compound & space group & theory & remark & energy of mixing from CaO3 and CaS3 in the Aea2 structure [meV/atom] \\
\hline
Ca2S5O & C2 & HSE & doubtful: the cell and its end members may not have kept one structure & 60.47 \\
CaSO2 & Aea2 & r²SCAN & doubtful: the cell and its end members may not have kept one structure & -565.0 \\